Computed values

RbCoO₂ (Pna2₁)
functional: r2SCAN+U
E(lowest non-altermagnetic order) − E(lowest altermagnetic order): 54.6 meV per magnetic atom
mean altermagnetic band splitting: 0.014 eV
maximum altermagnetic splitting ΔE_max: 0.17 eV

ScNbO₃ (Imm2)
functional: r2SCAN
theoretical E_gap: 0.39 eV

LuAlO₃ (C2/c)
functional: HSE06
net magnetization: 0.00 μB per atom

Tl₂Ba₂CaPd₂O₈ (I4/mmm)
functional: r2SCAN
cell volume per atom: 15.7 Å3/atom

CoNi₁₄In₇ (Amm2), temperature: 800
functional: PET-OMat, by classical dynamics at 300 K
linear thermal expansion coefficient at 300 K from molecular dynamics with a universal interatomic potential: 15.8 ppm/°C

MnAu₂F₈ (P2₁/c)
functional: r2SCAN+U
cell volume per atom: 14.8 Å3/atom

K₂HgSn (Cmcm)
functional: r2SCAN+rVV10
formation enthalpy: -0.32 eV/atom

Si16Sb2As36Te9 (P-3), no spin
functional: r2SCAN+rVV10
formation enthalpy: -0.03 eV/atom